Simulation summary

| compound | symmetry | case | functional | remark | result |
|---|---|---|---|---|---|
| β-Si$_{3}$N$_{4}$ | P6$_{3}$/m, No. 176 | Hf-Hf pair (Hf$_{Si}$–Hf$_{Si}$), charge -1, spin 1/2, about C1 symmetry, nucleus: Si with 4 N at 1.68 to 1.75 Å, 3.0 Å from the atom with the most spin | r2SCAN on HSE06 geometries | the isotropic part lacks core polarization | isotropic ²⁹Si hyperfine coupling a -2.59 MHz; axial ²⁹Si hyperfine coupling b (A∥ = a + 2b) -2.98 MHz |
| amorphous 5:1:3 indium-gallium-zinc oxide | - | In atom (bonded to 5 O; 3.30 Å from the defect) at an O vacancy holding one H (charge -1; as H on metal; the missing O was bonded to 2 In and 2 Zn; nearest metals Zn at 1.7 Å, Zn at 2.0 Å, In at 2.3 Å, In at 2.4 Å and Ga at 3.5 Å) | DFT-r2SCAN | not checked against measurements; a learned potential made the glass; it may ionize in a larger cell; metals trap two of the electrons, and in HSE06 such forms are almost never as stable as charge +1; without the cell's charged background, about 0.2 eV higher per unit of positive charge; with the core hole its sign may differ | initial-state In 1s binding-energy shift (relative to its element's mean in the defect-free film) -0.05 eV; initial-state In 1s binding-energy shift (relative to the same atom without the defect) 0.15 eV |
| zinc-blende ZnS(110), with one H2S for each top Zn, a third of them split into SH and H | - | band of the Mo-S stretch of S bonded to Mo and Zn (one mode per cell) at the reacting site after the step S-H* + MoO2Cl2 → S-MoO2Cl* + HCl, 1.2 nm² cell | DFT-PBEsol | the product may have lower forms | mean length of the stretching bonds 2.245 Å |
| Mo(N(CH$_{3}$)$_{2}$)3 adsorbed on Mo(321) precovered with 7.2 C per nm² | - | lateral cell area: 1.67 nm² | optB88-vdW//rev-vdW-DF2 | the same calculation in rev-vdW-DF2 missed its lab check on clean surfaces; the surface itself rearranges | formation energy (against Mo(s), CH4(g), NH3(g) and H2(g)) 1.91 eV; change in adsorption energy from the clean surface (positive if weaker) -0.52 eV |
| crystalline AlSb (F-43m) containing 6.25 Mg_Al impurities per hundred Al sites (1.1×10²¹ cm⁻³) | - | without spin-orbit coupling, r2SCAN+rVV10 cell size and shape kept as before doping, periodically spaced neutral dopants | HSE06 on r2SCAN geometries | this method missed its lab check | calculated change in the band gap on doping (between the host-like band edges) -0.036 eV |
| amorphous 5:1:6 indium-gallium-zinc oxide | - | Zn atom (bonded to 4 O; to 5 O without the defect; 2.93 Å from the defect) at interstitial H (charge -1; as a hydroxyl; nearest metals Zn at 2.3 Å, Zn at 2.4 Å, Zn at 2.5 Å, In at 2.9 Å and Zn at 2.9 Å) | HSE06 on r2SCAN geometries | such values missed their lab check; a learned potential made the glass; it may ionize in a larger cell; metals trap two of the electrons, and in HSE06 such forms are almost never as stable as charge +1; includes a lasting rearrangement of the glass | quadrupole coupling C_Q of ⁶⁷Zn 37.8 MHz |
| Al | Fm$\bar{3}$m, No. 225 | vacancy-trapped sulfur | PBEsol on rescaled r2SCAN geometries | not checked against measurements | log10 of the vacancies per host atom needed to trap half of the S (100 °C) -27.5; log10 of the vacancies per host atom needed to trap half of the S (400 °C) -16.0; log10 of the vacancies per host atom needed to trap half of the S (800 °C) -10.7 |
| amorphous 1:4:1 indium-gallium-zinc oxide | - | O atom (neighbours Ga at 1.87 Å (which has 5 O), Ga at 2.10 Å (5 O), In at 2.18 Å (6 O)), defect-free quenched configuration #5, spectral broadening 1 eV, measured ZnO peak used as the energy calibration standard | LAK with a full core hole on r2SCAN geometries | not checked against measurements; a learned potential made the glass | peak cross-section of the O K-edge absorption (1st of 4 peaks) 0.96 Mb; peak cross-section of the O K-edge absorption (2nd of 4 peaks) 0.79 Mb; peak cross-section of the O K-edge absorption (3rd of 4 peaks) 0.92 Mb; peak cross-section of the O K-edge absorption (4th of 4 peaks) 0.30 Mb |